Calculations on TaRuSi in Cmcm with PBEsol+DMFT yield a largest paramagnetic-state d-shell local moment at long times of 0.075 Bohr magnetons, a largest unscreened (instantaneous) d-shell local moment of 1.463 Bohr magnetons and a quasiparticle mass renormalization of 1.075.
With PBEsol+DMFT, we obtain for In3Ir2Mg3Rh in P-62m, #189 a largest paramagnetic-state d-shell local moment at long times of 0.027 Bohr magnetons, a largest unscreened (instantaneous) d-shell local moment of 0.978 Bohr magnetons and a quasiparticle mass renormalization of 1.009.
Calculations on MnWPt10 in C2/m with PBEsol+DMFT (remark: not the ground state) yield a largest paramagnetic-state d-shell local moment at long times of 3.928 Bohr magnetons and a largest unscreened (instantaneous) d-shell local moment of 4.022 Bohr magnetons.
Calculations on BFe2In2La in P4/mmm, #123 with PBEsol+DMFT yield a largest paramagnetic-state d-shell local moment at long times of 0.820 Bohr magnetons, a largest unscreened (instantaneous) d-shell local moment of 1.915 Bohr magnetons and a quasiparticle mass renormalization of 2.002.
With PBEsol+DMFT, we obtain for Nb2Zn in I4/mmm, #139 a largest paramagnetic-state d-shell local moment at long times of 0.124 Bohr magnetons, a largest unscreened (instantaneous) d-shell local moment of 1.768 Bohr magnetons and a quasiparticle mass renormalization of 1.130.
With PBEsol+DMFT, we obtain for MnNi5 in P4/mmm, #123 (remark: not the ground state) a largest paramagnetic-state d-shell local moment at long times of 3.283 Bohr magnetons and a largest unscreened (instantaneous) d-shell local moment of 3.501 Bohr magnetons.
Calculations on GaNiPtSc in P-6m2, #187 with PBEsol+DMFT yield a largest paramagnetic-state d-shell local moment at long times of 0.043 Bohr magnetons, a largest unscreened (instantaneous) d-shell local moment of 0.995 Bohr magnetons and a quasiparticle mass renormalization of 1.084.
With PBEsol+DMFT, we obtain for LaMn3Ti2 in P4/mmm, #123 a largest paramagnetic-state d-shell local moment at long times of 2.425 Bohr magnetons and a largest unscreened (instantaneous) d-shell local moment of 2.939 Bohr magnetons.